* intermetallic LaMgGa (P-62m, No. 189), crystal structure from r2SCAN: r²SCAN + Boltzmann transport with a constant mean free path (remark: not checked against measurements) [ρ(B) − ρ(0)]/ρ(0) (orbital, B ⊥ J, mean of three axes, Bλ = 100 T nm) 3.4 %, [ρ(B) − ρ(0)]/ρ(0) (orbital, B ⊥ J, mean of three axes, Bλ = 1000 T nm) 120 %, longitudinal orbital MR (three-axis average, field × mean free path = 100 T nm) 0.98 %, longitudinal orbital MR (three-axis average, field × mean free path = 1000 T nm) 14 %
* Mg-doped wurtzite ZnO with Mg on 16.7% of cation sites, unstressed, disorder represented by a single Zn40Mg8O48 quasirandom cell: LDA (remark: not checked against measurements) longitudinal acoustic velocity along c (open circuit) 6.72 km/s
* a-InGaZnO4 (low density, 5.24 g/cc), Ga atom (neighbours O at 1.81, 1.82 and 1.85 Å; nearest metal Zn at 3.05 Å; 1.92 Å from the defect) at an O vacancy (charge +1; the missing O was bonded to 2 Ga and 2 Zn; nearest metals Ga at 1.7 Å, Ga at 1.9 Å, Zn at 2.5 Å, Zn at 3.3 Å and Zn at 3.7 Å): LAK on r²SCAN geometries (remark: a learned potential made the glass; this form is never the stable one in HSE06) s-projected atomic spin population (PAW sphere) 0.028 electrons, p-electron spin moment of the atom within its PAW sphere 0.047 electrons, d component of the site-projected spin magnetisation (PAW sphere) 0.014 electrons
* amorphous Al2O3 with 7.2 OH/nm², reaction O-H* + MoO2Cl2 → O-MoO2Cl* + HCl at a full inhibitor layer of methanethiol (bound by MeSH + OH* → CH3S* + H2O; 4.5 per nm²), slab cell with a surface area of 1.11 nm²: optB88-vdW//r²SCAN+rVV10 (remark: not checked against measurements; one patch of a glass that a learned potential made; the slab has a lower form) energy of the transition state with respect to the separated reactants 0.27 eV, activation barrier relative to the adsorbed state 1.43 eV, E(adsorbed products) − E(separated reactants) -0.47 eV, ΔE_r for non-interacting reactants going to non-interacting products -0.12 eV